Computed values

We ran LAK on r2SCAN geometries on a Zn atom (bonded to 4 O; 3.24 Å from the defect) at interstitial H (charge -1; as H on metal; nearest metals In at 1.7 Å, Zn at 3.2 Å, Ga at 3.4 Å, Ga at 3.7 Å and Zn at 3.8 Å) in low-density amorphous InGaZnO$_{4}$ (4.75 g/cm³) (remark: such values missed their lab check; a learned potential made the glass; usually not the lowest form at this charge) and found that its electric quadrupole interaction constant C_Q(⁶⁷Zn) is 31.9 MHz.